We ran DFT-PBEsol on a neutral Au-on-Zn antisite in Y2AuZn [P4/mmm] (32-atom cell) and found that its density of states within about 0.4 eV of the Fermi level is 0.729 states/eV per atom.
We ran DFT (r2SCAN) on As substituting for S (next to 3 W) in W3VS6Se2 [Imm2] (1 in 12) and found that its density of states within about 0.4 eV of the Fermi level is 0.442 states/eV per atom.
When the point defect Te_P in orthorhombic AuSrP [Pmmm, orthorhombic] (with 12.5% tellurium) is calculated with DFT (r2SCAN), the density of states within about 0.4 eV of the Fermi level is 0.207 states/eV per atom.
When substitutional vanadium on the Ta site in monoclinic Au4Ta [C2/m, monoclinic] (1 out of 6) is calculated with AM05, the density of states within about 0.4 eV of the Fermi level is 0.653 states/eV per atom, the spin polarisation near the Fermi level is 17.31 %, the net spin moment of the cell is 3.193 μB and the largest spin moment on one atom is 2.492 μB.